Simulation summary

1. Ti4Nb7Mo (I4/mmm): r2SCAN near-Fermi-level density of states (DOS, window half-width ≈ 0.4 eV) 1.519 states/eV per atom
2. orthorhombic PbCdSn$_{2}$Te$_{4}$ (Pmmm): optB88-vdW enthalpy of formation -0.3 eV/atom
3. GeSb2S2Te2 (R3m): rVV10 bulk modulus K 37 GPa
4. trigonal Ge$_{6}$S$_{5}$Se (P$\bar{3}$m1): PBEsol calculated band gap 0.0 eV